| Compound | Symmetry | System | Functional | Formation energy [eV] |
|---|---|---|---|---|
| Al₄Cu₅Ni | Cm | neutral Al vacancy (next to 2 Al, 8 Cu and 1 Ni), pure-element reservoirs, 30-atom supercell | PBEsol | 2.3 |